Simulation summary

compound & system & functional & remark & result \\
\hline
a-Ga2O3 & O atom (bonded to 3 Ga at 1.81 to 1.96 Å), defect-free quenched configuration #8 & HSE06 on r2SCAN geometries & such values missed their lab check; a learned potential made the glass & ¹⁷O C_Q 5.93 MHz \\
In-Ga-O in the amorphous phase (In:Ga at. ratio 1:2) & O atom (bonded to 1 In and 2 Ga at 1.83 to 2.25 Å), defect-free quenched configuration #4 & r²SCAN & such values missed their lab check; a learned potential made the glass & ¹⁷O C_Q 5.21 MHz; η (EFG) 0.68 \\
amorphous In-Ga-Zn oxide (In:Ga:Zn = 1:3:6) & O atom (bonded to 2 Ga and 2 Zn; to 1 Ga and 2 Zn without the defect; 3.80 Å from the defect) at an O vacancy with one H 3.6 Å away (charge -1; as H on metal; the missing O was bonded to 4 Zn; the metals nearest to the vacant site are Zn at 1.6 Å, In at 1.6 Å, Zn at 1.9 Å, Zn at 3.3 Å and Zn at 3.5 Å) & LAK on r2SCAN geometries & such values missed their lab check; a learned potential made the glass; metals trap two of the electrons, and in HSE06 such forms are almost never as stable as charge +1 & ¹⁷O C_Q 1.71 MHz \\
amorphous In2O3 & O atom (bonded to 3 In at 2.06 to 2.10 Å), defect-free, quenched sample 5 & r²SCAN & such values missed their lab check; a learned potential made the glass & ¹⁷O C_Q 5.21 MHz; η (EFG) 0.24 \\
In-Ga-O in the amorphous phase (In:Ga at. ratio 3:1) & O atom (bonded to 3 In and 1 Ga; to 1 In and 2 Ga without the defect; 1.79 Å from the defect) at an O vacancy (charge +2; the missing O was bonded to 2 In and 1 Ga; nearest metals Ga at 2.3 Å, In at 2.5 Å, In at 2.5 Å, Ga at 2.6 Å and In at 2.9 Å) & LAK on r2SCAN geometries & such values missed their lab check; a learned potential made the glass & ¹⁷O C_Q 3.00 MHz \\
non-crystalline In–Ga–Zn oxide with [In]:[Ga]:[Zn] = 1:4:1 & O atom (bonded to 2 Ga and 1 Zn; 3.65 Å from the defect) at an O vacancy holding one H (charge -1; as H on metal; the missing O was bonded to 3 Ga; nearest metals Ga at 1.5 Å, Ga at 2.1 Å, Ga at 2.4 Å, Ga at 3.7 Å and Ga at 3.8 Å) & r²SCAN & such values missed their lab check; a learned potential made the glass; metals trap two of the electrons, and in HSE06 such forms are almost never as stable as charge +1 & ¹⁷O C_Q 4.51 MHz; η (EFG) 0.28 \\
In-Ga-O in the amorphous phase (In:Ga at. ratio 1:1) & O atom (bonded to 3 In; 3.00 Å from the defect) at an O vacancy holding one H (charge -1; as H on metal; the missing O was bonded to 2 In and 2 Ga; nearest metals Ga at 2.3 Å, In at 2.3 Å, Ga at 2.5 Å, In at 2.7 Å and Ga at 2.8 Å) & LAK on r2SCAN geometries & such values missed their lab check; a learned potential made the glass; it may ionize in a larger cell; metals trap two of the electrons, and in HSE06 such forms are almost never as stable as charge +1 & ¹⁷O C_Q 3.81 MHz \\
non-crystalline In–Ga–Zn oxide with [In]:[Ga]:[Zn] = 3:1:1 & O atom (bonded to 2 In, 1 Ga and 1 Zn; 2.72 Å from the defect) at interstitial H (charge +1; as a hydroxyl; nearest metals Zn at 2.3 Å, In at 2.6 Å, In at 2.6 Å, In at 2.6 Å and In at 3.0 Å) & LAK on r2SCAN geometries & such values missed their lab check; a learned potential made the glass; the structure isn't a minimum in HSE06; includes a lasting rearrangement of the glass & ¹⁷O C_Q 2.07 MHz \\
Ga-Zn-O in the amorphous phase (Ga:Zn at. ratio 1:1) & O atom (bonded to 2 Ga and 2 Zn at 1.85 to 2.40 Å), defect-free quenched configuration #5 & HSE06 on r2SCAN geometries & such values missed their lab check; a learned potential made the glass; the sign means little, as η is near 1 & ¹⁷O C_Q -4.06 MHz \\
non-crystalline In–Ga–Zn oxide with [In]:[Ga]:[Zn] = 2:1:2 & O atom (bonded to 4 In; 3.37 Å from the defect) at an O vacancy (charge +2; the missing O was bonded to 3 In; nearest metals In at 2.3 Å, In at 2.4 Å, In at 2.5 Å, Zn at 3.2 Å and In at 3.4 Å) & HSE06 on r2SCAN geometries & such values missed their lab check; a learned potential made the glass; includes a lasting rearrangement of the glass & ¹⁷O C_Q -2.28 MHz \\
In-Zn-O in the amorphous phase (In:Zn at. ratio 2:1) & O atom (bonded to 3 In at 2.06 to 2.16 Å), defect-free quenched configuration #5 & HSE06 on r2SCAN geometries & such values missed their lab check; a learned potential made the glass & ¹⁷O C_Q 5.46 MHz \\
Ga-Zn-O in the amorphous phase (Ga:Zn at. ratio 1:5) & O atom (bonded to 4 Zn; 3.89 Å from the defect) at interstitial H (charge -1; as a hydroxyl; nearest metals Zn at 2.4 Å, Zn at 2.5 Å, Zn at 2.5 Å, Zn at 2.8 Å and Zn at 3.1 Å) & HSE06 on r2SCAN geometries & such values missed their lab check; a learned potential made the glass; it may ionize in a larger cell; metals trap two of the electrons, and in HSE06 such forms are almost never as stable as charge +1 & ¹⁷O C_Q -1.75 MHz \\
non-crystalline In–Ga–Zn oxide with [In]:[Ga]:[Zn] = 1:1:4 & O atom (bonded to 2 In and 2 Zn; 2.69 Å from the defect) at interstitial H (charge -1; as H on metal; nearest metals Zn at 1.7 Å, In at 2.0 Å, Zn at 2.8 Å, In at 3.3 Å and Zn at 3.4 Å) & LAK on r2SCAN geometries & such values missed their lab check; a learned potential made the glass; usually not the lowest form at this charge & ¹⁷O C_Q 2.72 MHz \\
In-Zn-O in the amorphous phase (In:Zn at. ratio 5:1) & O atom (bonded to 3 In and 1 Zn; 2.91 Å from the defect) at interstitial H (charge -1; as H on metal; nearest metals In at 1.8 Å, In at 2.1 Å, In at 2.8 Å, In at 3.1 Å and In at 3.2 Å) & r²SCAN & such values missed their lab check; a learned potential made the glass; usually not the lowest form at this charge & ¹⁷O C_Q 2.89 MHz; η (EFG) 0.85 \\
In-Ga-O in the amorphous phase (In:Ga at. ratio 1:5) & O atom (bonded to 1 In and 2 Ga; 3.74 Å from the defect) at interstitial H (charge -1; as a hydroxyl; nearest metals Ga at 2.4 Å, Ga at 2.7 Å, In at 2.7 Å, Ga at 2.8 Å and In at 3.2 Å) & r²SCAN & such values missed their lab check; a learned potential made the glass; it may ionize in a larger cell; metals trap two of the electrons, and in HSE06 such forms are almost never as stable as charge +1 & ¹⁷O C_Q 5.94 MHz; η (EFG) 0.38 \\
In-Ga-O in the amorphous phase (In:Ga at. ratio 2:1) & O atom (bonded to 3 In and 1 Ga at 1.95 to 2.39 Å), defect-free quenched configuration #4 & r²SCAN & such values missed their lab check; a learned potential made the glass & ¹⁷O C_Q 2.98 MHz; η (EFG) 0.50 \\